Ir2AuSn4 (R-3m) was studied in r2SCAN, where its Ir 5d electron count per atom (filled states) equals 8.2, its E_F-referenced center of mass of the occupied Ir 5d partial DOS equals -2.77 eV, its Au 5d electron count per atom (filled states) equals 9.6, its E_F-referenced center of mass of the occupied Au 5d partial DOS equals -4.98 eV, its Sn 5s electron count per atom (filled states) equals 1.4 and its E_F-referenced center of mass of the occupied Sn 5s partial DOS equals -7.69 eV.
VPrGe3 (P63/mmc, hexagonal) was studied in r2SCAN, where its Ge 4p electron count per atom (filled states) equals 2.8 and its E_F-referenced center of mass of the occupied Ge 4p partial DOS equals -3.12 eV.
Within r2SCAN, Ga3PdZr3 (C2/m, monoclinic) is found to have a Ga 4p electron count per atom (filled states) of 2.4 and an E_F-referenced center of mass of the occupied Ga 4p partial DOS of -2.46 eV.
Within r2SCAN, Cu5Pt5Y2 (Pmmm, orthorhombic) is found to have an Y 4d electron count per atom (filled states) of 1.9, an E_F-referenced center of mass of the occupied Y 4d partial DOS of -3.23 eV, a Pt 5d electron count per atom (filled states) of 9.1, an E_F-referenced center of mass of the occupied Pt 5d partial DOS of -3.43 eV, a Cu 3d electron count per atom (filled states) of 9.7 and an E_F-referenced center of mass of the occupied Cu 3d partial DOS of -2.97 eV.
Within r2SCAN, Sn3AgBa (I4mm, tetragonal) is found to have a Ba 5p electron count per atom (filled states) of 6.0, an E_F-referenced center of mass of the occupied Ba 5p partial DOS of -14.38 eV, an Ag 4d electron count per atom (filled states) of 9.8, an E_F-referenced center of mass of the occupied Ag 4d partial DOS of -5.43 eV, a Sn 5s electron count per atom (filled states) of 1.6 and an E_F-referenced center of mass of the occupied Sn 5s partial DOS of -7.28 eV.
AgY2Ge3 (Fmmm, orthorhombic) was studied in r2SCAN, where its Ge 4p electron count per atom (filled states) equals 3.0 and its E_F-referenced center of mass of the occupied Ge 4p partial DOS equals -3.74 eV.
Within r2SCAN, MgGaAlS4 (Imma) is found to have a Ga 4s electron count per atom (filled states) of 1.0, a centroid of the occupied Ga 4s PDOS (E_VBM = 0) of -7.69 eV, a Ga 4p electron count per atom (filled states) of 1.6, an Al 3p electron count per atom (filled states) of 1.7, a S 3p electron count per atom (filled states) of 4.9 and a centroid of the occupied S 3p PDOS (E_VBM = 0) of -2.44 eV.
Within r2SCAN, ScMgSe2 (P-3m1, trigonal) is found to have a Sc 3d electron count per atom (filled states) of 2.0, an E_F-referenced center of mass of the occupied Sc 3d partial DOS of -3.23 eV, a Se 4p electron count per atom (filled states) of 5.1 and an E_F-referenced center of mass of the occupied Se 4p partial DOS of -5.07 eV.
CoLaP (I41md, tetragonal) was studied in r2SCAN, where its La 5d electron count per atom (filled states) equals 2.2, its La 4f electron count per atom (filled states) equals 0.2, its E_F-referenced center of mass of the occupied La 4f partial DOS equals -1.99 eV, its Co 3d electron count per atom (filled states) equals 7.8, its E_F-referenced center of mass of the occupied Co 3d partial DOS equals -2.24 eV and its P 3p electron count per atom (filled states) equals 3.9.
Within r²SCAN+rVV10, C10H12N8O4 (C2/c, monoclinic) is found to have a N 2p electron count per atom (filled states) of 4.0 and a centroid of the occupied N 2p PDOS (E_VBM = 0) of -4.92 eV.
ZnAu8 (I4/mmm, tetragonal) was studied in r2SCAN, where its Au 5d electron count per atom (filled states) equals 9.8, its E_F-referenced center of mass of the occupied Au 5d partial DOS equals -4.47 eV, its Zn 3d electron count per atom (filled states) equals 10 and its E_F-referenced center of mass of the occupied Zn 3d partial DOS equals -7.81 eV.
CoPd3As2 (Ibam) was studied in r2SCAN, where its Co 3d electron count per atom (filled states) equals 8.0, its E_F-referenced center of mass of the occupied Co 3d partial DOS equals -2.21 eV, its Pd 4d electron count per atom (filled states) equals 9.2, its E_F-referenced center of mass of the occupied Pd 4d partial DOS equals -3.51 eV, its As 4s electron count per atom (filled states) equals 1.6 and its E_F-referenced center of mass of the occupied As 4s partial DOS equals -12.50 eV.